{"formula": "ReSSe", "sg": "P-6m2", "xc": "PBE+D3(BJ)", "frequency of the lowest Γ-point optical mode (negative values denote imaginary frequencies) [cm-1]": 28.73}
{"formula": "hexagonal La2O3", "sg": "P-3m1, trigonal", "measured": "electronic permittivity 4 (from refractive index squared), refractive index 2.03 (at 589 nm)", "xc": "PBE", "frequency of the lowest Γ-point optical mode (negative values denote imaginary frequencies) [cm-1]": 97.68, "⟨ε_∞⟩": 4.757, "long-wavelength refractive index n_∞ averaged over polarisation directions": 2.181, "double refraction (n_e − n_o)": -0.028}
{"formula": "SrSc2SnO6", "sg": "R32, rhombohedral", "xc": "MACE-MPA-0 (machine-learned potential)", "frequency of the lowest Γ-point optical mode (negative values denote imaginary frequencies) [cm-1]": -175.8}
{"formula": "chalcopyrite ZnGeAs2", "sg": "I-42d, tetragonal", "case": "under uniaxial strain of +1.5% in the [001] direction", "xc": "PBE", "frequency of the lowest Γ-point optical mode (negative values denote imaginary frequencies) [cm-1]": 66.72}
{"formula": "ordered Ge0.75Si0.25", "sg": "R-3m, rhombohedral", "case": "under biaxial strain of +0.5% in the (0001) plane", "xc": "PBE", "frequency of the lowest Γ-point optical mode (negative values denote imaginary frequencies) [cm-1]": 53.86}
{"formula": "Ti2CS2", "sg": "I4/mmm", "xc": "PBE+D3(BJ)", "frequency of the lowest Γ-point optical mode (negative values denote imaginary frequencies) [cm-1]": 145.5}
{"formula": "CuSe", "case": "2D sheet", "xc": "LDA", "frequency of the lowest Γ-point optical mode (negative values denote imaginary frequencies) [cm-1]": 116.6}
{"formula": "LiMg2Pt", "sg": "Fm-3m, cubic", "xc": "r2SCAN", "frequency of the lowest Γ-point optical mode (negative values denote imaginary frequencies) [cm-1]": 159.0}